Calculated properties

Li3U3VSe8 (R-3m) | r2SCAN | U-projected spin moment magnitude from a calculation with spin-orbit coupling: 2.16 μB | V-projected spin moment magnitude from a calculation with spin-orbit coupling: 2.38 μB | net spin magnetic moment including spin–orbit interaction: 9.68 μB per formula unit
cesium mercury chloride Cs<sub>6</sub>Hg<sub>2</sub>Cl (P2<sub>1</sub>/c) | r2SCAN | Hg-projected spin moment magnitude from a calculation with spin-orbit coupling: 0.21 μB
Rb2SrPuBr8 (P2/m) | r2SCAN+rVV10 | Pu-projected spin moment magnitude from a calculation with spin-orbit coupling: 3.81 μB
LaCm<sub>3</sub>O<sub>4</sub>Cl<sub>4</sub> (Amm2) | r2SCAN | abs(m<sub>s</sub>) on Cm (SOC): 6.19 μB